DFT results

| formula | space group | system | method | remark | result | expt. |
|---|---|---|---|---|---|---|
| Ga3 In4 N7 | Cm | As_N defect (site 6 of 7), 1 out of 21 | LDA | doubtful: it includes the strain energy of another functional's geometry | energy of substitution 2.3 eV | - |
| S10 Sn2 Ti2 V1 | C2/m | - | r2SCAN | - | maximum spin magnetic moment on a single atom 1.062 μB | - |
| Al5 P4 Sb1(100) slab | I-4 | 4.4 Å thick film | HSE06 | - | calculated E_gap 0.6 eV | - |
| cubic Gd2O3 | - | Mo_Gd defect (site 2 of 2), 1 out of 16 | HISS | doubtful | calculated largest energy gap near the Fermi level 3.146 eV | undoped Gd2O3 (Ia-3): band gap = 5.3 eV (approximate) |
| P1 Sc2 Te2 | R-3m | - | LDA | - | density of states N(E) averaged over approximately E_F ± 0.2 eV 0.507 states/eV per atom | - |
| V4InAlC2 | P-6m2 | - | PBEsol | - | density of states N(E) averaged over approximately E_F ± 0.4 eV 0.601 states/eV per atom | - |
| Au1 Rb1 Te1(11-20) slab | P63/mmc | 4.7 Å thick film | PBEsol | - | EA 2.2 eV | - |
| Au3 Bi1 In4 Sn1 | P3m1 | Ga_In defect (site 4 of 4), 1 out of 16 | PBEsol | - | energy of substitution 0.2 eV | - |
| S3 Sn1 Sr1 | R-3 | - | r2SCAN | - | calculated minimum vertical band gap 2.204 eV | - |
| CeTiGe | P4/nmm | (100) surface, 10.0 Å film | PBEsol | doubtful | slab thickness between the outermost nuclei 8.044 Å | - |
| Br6 Cd1 Sb1 Tl1(11-20) slab | P312 | 14.3 Å thick film | HLE16 | - | EA 4.9 eV | - |
| Mo1 S2 Se2 Ti1 | Pm | neutral Ti_Mo defect (next to 5 S and 1 Se), simulation box of 24 atoms | r2SCAN+rVV10 | - | average outward movement of the atoms coordinating the defect site 0.001 Å; maximum host-atom displacement Δr_max 0.036 Å | - |